Calculated properties

Q: What does r2SCAN give for NbZr2Hf3N6 (C2/m, no. 12)?
A: The formation energy per atom is -1.80 eV/atom.

Q: What does r2SCAN give for CuRhMgSr (R3m, no. 160)?
A: The formation energy per atom is -0.21 eV/atom.

Task: estimate the r2SCAN result for IrCeSi (P2_13, no. 198).
Answer: formation energy per atom -1.04 eV/atom

Task: estimate the r2SCAN+rVV10 result for Na3LaPu2Se6 (C2/m).
Answer: formation energy per atom -1.85 eV/atom

Q: What does r2SCAN give for InBePO4 (Pna2_1, no. 33)?
A: The formation energy per atom is -2.34 eV/atom.

Task: estimate the r2SCAN result for Rh2MoV (P4/mmm, no. 123).
Answer: formation energy per atom -0.28 eV/atom

Q: What does r2SCAN+rVV10 give for CrB6H16 (P-1, no. 2)?
A: The formation energy per atom is -0.05 eV/atom.

Q: What does r2SCAN give for TmCoGe (Pnma)?
A: The formation energy per atom is -0.68 eV/atom.

Q: What does r2SCAN give for Zn2IrTa (Pmmn, no. 59)?
A: The formation energy per atom is -0.34 eV/atom.

Q: What does r2SCAN give for Al5Pt4Sr2 (Fmmm, no. 69)?
A: The formation energy per atom is -0.94 eV/atom.

Q: What does r2SCAN give for ZnFe4V (F-43m, no. 216)?
A: The formation energy per atom is 0.02 eV/atom.

Q: What does r2SCAN give for CdTl2RbF5 (Immm, no. 71)?
A: The formation energy per atom is -2.29 eV/atom.

Task: estimate the r2SCAN+rVV10 result for Ag3Dy2CsTe5 (Cmcm, no. 63).
Answer: formation energy per atom -1.04 eV/atom

Q: What does r2SCAN+U give for NiHg2TeO6 (R-3, no. 148)?
A: The formation energy per atom is -0.91 eV/atom.

Task: estimate the r2SCAN result for Rh2MnSe4 (Fd-3m, no. 227).
Answer: formation energy per atom -0.64 eV/atom

Task: estimate the r2SCAN result for Ti3ZrGe2 (I4mm, no. 107).
Answer: formation energy per atom -0.72 eV/atom

Task: estimate the r2SCAN result for LiNb(PO4)2 (C2/m).
Answer: formation energy per atom -2.55 eV/atom

Task: estimate the r2SCAN result for Na2OsO7 (P2_1, no. 4).
Answer: formation energy per atom -1.10 eV/atom

Task: estimate the r2SCAN result for LiMoO6P (P2_1/c, no. 14).
Answer: formation energy per atom -2.30 eV/atom

Q: What does r2SCAN+rVV10 give for C14H14ClN3O (P-1, no. 2)?
A: The formation energy per atom is -0.13 eV/atom.

Q: What does r2SCAN give for Al10Co2Sc (Cmcm, no. 63)?
A: The formation energy per atom is -0.34 eV/atom.

Q: What does r2SCAN give for In2ZrY (Cmmm, no. 65)?
A: The formation energy per atom is -0.46 eV/atom.

Task: estimate the r2SCAN result for BiPbAgF6 (P-31c, no. 163).
Answer: formation energy per atom -2.19 eV/atom

Task: estimate the r2SCAN result for Cu15Nb2V3S20 (P-42m).
Answer: formation energy per atom -0.71 eV/atom